Simulation summary

| Formula | Space group | System | Functional | Remark | Result | expt. |
|---|---|---|---|---|---|---|
| MoNbS4 | #187 | - | DFT (LDA) | - | mean density of states in a window of roughly ±0.2 eV centred on E_F 0.428 states/eV per atom | - |
| F4FePt | #140 | - | PBE+U | - | maximum spin magnetic moment on a single atom 3.800 μB | - |
| high-temperature clinoenstatite (MgO3Si) | - | -1.5% biaxial strain in the (001) plane | DFT-PBE | - | calculated minimum direct band gap 4.813 eV | unstrained MgO3Si (enstatite, Pbca): band gap = 8.8 eV (300 K, normal-incidence specular reflectance) |
| Hf2SSe2Te | #156 | - | rev-vdW-DF2 | - | formation energy from the elements -1.36 eV per atom | - |
| half-Heusler PtSbSc | - | - | DFT-PBE | - | VRH shear modulus G 53.87 GPa; E_VRH 139.4 GPa; elastic stiffness c11 171.0 GPa; elastic stiffness c12 83.60 GPa; elastic stiffness c44 61.95 GPa | - |
| HgZnAl6 | P4/mmm | -2.4% biaxial strain in the (110) plane | DFT (r2SCAN) | doubtful | strain energy 10.06 meV/atom | - |
| Rb2Cs2Se3S3 | Cm | - | DFT-PBE | - | formation energy from the elements -0.82 eV per atom | - |
| O4SiTi | #65 | - | SevenNet-l3i5 (machine-learned potential) | - | VRH shear modulus G 134.2 GPa; E_VRH 335.3 GPa; Hill-averaged Poisson ratio 0.249; speed of sound (longitudinal, polycrystalline) 9.835 km s⁻¹; transverse sound velocity v_t of the polycrystalline aggregate 5.688 km s⁻¹; Debye characteristic temperature from elastic data 892.8 K | - |
| HfTi3O8 | C222 | - | DFT (LDA) | - | average volume per atom 11.7 A^3/atom | - |
| NbMo | Cmmm | - | DFT-PBEsol | - | calculated energy gap 0.00 eV | - |
| C5HfSi4 | #160 | - | GFN1-xTB (tight binding) | without LO-TO splitting | highest phonon wavenumber at q = 0 (without LO–TO splitting) 854 1/cm | - |
| CaSm | #166 | - | MACE-MPA-0 (machine-learned potential) | - | K_0 22 GPa | - |
| Ba2O6TiV | #123 | - | SevenNet-l3i5 (machine-learned potential) | - | average volume per atom 13.0 A^3/atom | - |
| Li8WO6 | R-3 | - | DFT-PBEsol | - | average volume per atom 8.5 A^3/atom | - |
| NbS5Se3Sn3 | #156 | - | optB88-vdW | - | formation energy from the elements -0.34 eV per atom | - |
| Si2TaZr | #47 | - | DFT (r2SCAN) | - | average volume per atom 16.8 A^3/atom | - |